| Compound | Symmetry | Case | Method | Remark | ΔHf [eV/atom] |
|---|---|---|---|---|---|
| IrCo4Ag3 | P3m1 | - | r2SCAN | doubtful: it includes the strain energy of another functional's geometry | 0.19 |
| Al2Se5 | C2/m, no. 12 | - | r²SCAN+rVV10 | - | -0.68 |
| chalcopyrite MgSiAs2 | I-42d, no. 122 | - | HSE06 | doubtful: it includes the strain energy of another functional's geometry | -0.41 |
| HgAlBr4 | P-1, no. 2 | - | LDA | doubtful: it includes the strain energy of another functional's geometry | -1.15 |
| PdIr2Si2 | P-3m1, no. 164 | - | r2SCAN | - | -0.57 |
| InSbTe3 | Cmc21, no. 36 | - | vdW-DF2 | doubtful: it includes the strain energy of another functional's geometry | -0.06 |
| LiCuHgSiS4 | I-4, no. 82 | - | PBEsol | - | -0.66 |
| GeSn11 | P31m | - | r2SCAN | - | 0.02 |
| Zr3MoC4 | I4/mmm, no. 139 | - | RPA@r²SCAN | - | -0.72 |
| CaReSb2 | P4/nmm | - | LAK | doubtful: it includes the strain energy of another functional's geometry | -0.13 |
| CaRuCuSi2 | I-4m2, no. 119 | - | r2SCAN | - | -0.55 |
| MgHg4S5 | P3m1 | - | PET-OMAD-S (machine-learned potential) | - | -0.43 |
| MnFe4Co2Pt | I4/mmm | - | r2SCAN | - | -0.14 |
| ZrTiNi2Si2 | R3m, no. 160 | - | OFR2 | - | -0.82 |
| SrAgO2 | P4/mmm, no. 123 | - | mBEEF | - | -1.69 |
| Ti3Ir2Cu | P-3m1 | - | RPA@r²SCAN | - | -0.66 |
| NbCrPt6 | P-6m2, no. 187 | - | LDA | doubtful: it includes the strain energy of another functional's geometry | -0.38 |
| CdCr2TiO6 | R3, no. 146 | - | HSE06 | - | -2.32 |
| MgV2Se4 | Fd-3m, no. 227 | - | PBEsol | - | -0.75 |
| TlICl6 | R-3m, no. 166 | - | LDA | doubtful: it includes the strain energy of another functional's geometry | -0.52 |
| TiMnIrRu | P42/mmc, no. 131 | - | MS1 | - | -0.63 |
| Sr2CaPBi | P4/mmm, no. 123 | - | PET-OMAD-S (machine-learned potential) | - | -0.95 |
| Hg2SSe | R3m, no. 160 | 12% unlike-species pairs, R3m ordering | SOGGA | doubtful: it includes the strain energy of another functional's geometry | -0.16 |
| In4AlP4Sb | Imm2 | - | GAM | - | 0.01 |